First-principles data

When cubic Ba4SiAs4 [P-43n, no. 218] is calculated with r²SCAN+rVV10, the elastic constant (C11) is 84.7 GPa, the elastic constant (C12) is 20.3 GPa and the elastic constant (C44) is 17.2 GPa.
When monoclinic ZrPd5 [C2/m, no. 12] is calculated with DFT-r2SCAN (remark: metallic, and in good metals electrons carry most of the heat), the bulk over shear modulus is 2.73, the longitudinal sound speed is 4.96 km/s, the transverse sound speed is 2.46 km/s, the mean sound speed is 2.76 km/s, the Debye temperature is 328 K and the minimum lattice thermal conductivity is 0.88 W/(m K).